HSE06 with independent particles predicts that Ba2ThTiO6 (No. 123) has an Abbe number from the HSE06 band structure of 27.4, an ε∞ (HSE06-IPA) of 4.20 and an optical absorption coefficient at 193 nm (HSE06 bands) of 57.40 per μm.
HSE06 with independent particles predicts that double perovskite Ba2TmNbO6 has an Abbe number from the HSE06 band structure of 33.0, an ε∞ (HSE06-IPA) of 4.08 and an optical absorption coefficient at 193 nm (HSE06 bands) of 70.27 per μm.
HSE06 with independent particles predicts that RbCo3O6 (No. 12) has an Abbe number from the HSE06 band structure of 4.8, an ε∞ (HSE06-IPA) of 4.85 and an optical absorption coefficient at 193 nm (HSE06 bands) of 95.13 per μm.
HSE06 with independent particles gives FeOF (No. 84) an Abbe number from the HSE06 band structure of 17.1, an ε∞ (HSE06-IPA) of 3.75 and an optical absorption coefficient at 193 nm (HSE06 bands) of 53.48 per μm.
HSE06 with independent particles predicts that Li3FeAl2O6 (C2/m) has an Abbe number from the HSE06 band structure of 36.0, an ε∞ (HSE06-IPA) of 3.23 and an optical absorption coefficient at 193 nm (HSE06 bands) of 34.10 per μm.
HSE06 with independent particles predicts that delafossite CuScO2 (No. 166) has an Abbe number from the HSE06 band structure of 16.2, an ε∞ (HSE06-IPA) of 4.36 and an optical absorption coefficient at 193 nm (HSE06 bands) of 51.88 per μm.
HSE06 with independent particles predicts that YMoF6 (No. 148) has an Abbe number from the HSE06 band structure of 70.2, an ε∞ (HSE06-IPA) of 2.07 and an optical absorption coefficient at 193 nm (HSE06 bands) of 5.52 per μm.
HSE06 with independent particles gives NaTl2MoF6 (No. 225) an Abbe number from the HSE06 band structure of 37.5, an ε∞ (HSE06-IPA) of 2.99 and an optical absorption coefficient at 193 nm (HSE06 bands) of 21.701 per μm.
HSE06 with independent particles predicts that TlMoF4 (No. 15) has an Abbe number from the HSE06 band structure of 31.5, an ε∞ (HSE06-IPA) of 3.02 and an optical absorption coefficient at 193 nm (HSE06 bands) of 40.76 per μm.
HSE06 with independent particles predicts that O3-KCrO2 has an Abbe number from the HSE06 band structure of 34.0, an ε∞ (HSE06-IPA) of 3.73 and an optical absorption coefficient at 193 nm (HSE06 bands) of 35.82 per μm.
HSE06 with independent particles gives GaMoF6 (R-3) an Abbe number from the HSE06 band structure of 74.8, an ε∞ (HSE06-IPA) of 2.32 and an optical absorption coefficient at 193 nm (HSE06 bands) of 0.293 per μm.
HSE06 with independent particles gives KMnF4 (No. 123) an Abbe number from the HSE06 band structure of 23.9, an ε∞ (HSE06-IPA) of 2.16 and an optical absorption coefficient at 193 nm (HSE06 bands) of 14.65 per μm.